First-principles data

formula, system, theory, remark, result
"Al/Ni-terminated NiAl(110) precovered with 3.0 (EtCp) per nm², with Al(CH₃)₃ adsorbed", slab cell with a surface area of 1.64 nm², rev-vdW-DF2, it may split as it lands, net Bader charge on the adsorbate -0.02 e; work function change on adsorption 0.46 eV; highest harmonic wavenumber of the adsorbate 3001 cm-1
Si₃H₈ on dmap-precovered Ni/Si-terminated NiSi(111) (1.9 dmap/nm²), "1.54 nm² cell, dmap: 1-dimethylamino-2-propoxide", rev-vdW-DF2, an adsorbed state may be short-lived; it may split as it lands; the layer has a lower arrangement that the search missed, net Bader charge on the adsorbate -0.05 e; work function change on adsorption 0.87 eV; highest harmonic wavenumber of the adsorbate 2181 cm-1
"NH₂NH* on NH-precovered Mo(321), 12.6 NH nm⁻²", slab cell with a surface area of 1.11 nm², rev-vdW-DF2, -, net Bader charge on the adsorbate -0.46 e; work function change on adsorption -0.03 eV; highest harmonic wavenumber of the adsorbate 3396 cm-1
Mo(CO)₆ on fluorinated bixbyite Y₂O₃(111) (3.1 bridging F/nm²), "coverage 0.52 × 10¹⁴ cm⁻², molecular state", r²SCAN+rVV10, a bond of the surface opens, net Bader charge on the adsorbate -0.39 e; vacuum level shift on adsorption 0.58 eV